Calculated properties

crystal, system, functional, TS Al···I distance (bond cleavage) [angstrom], "transition-state imaginary-mode wavenumber with immobile slab atoms, sign dropped [cm-1]", net adsorbate charge at the transition state from Bader analysis [e], change in forward activation energy on including zero-point energy [eV]
Al–I bond scission in Al(Me-amd)I2* yielding Al(Me-amd)I* + I* on the Al/Sc termination of Al₃Sc(111), "Me-amd: N,N'-dimethylacetamidinate", rev-vdW-DF2, 3.93, 18, -0.89, 0.00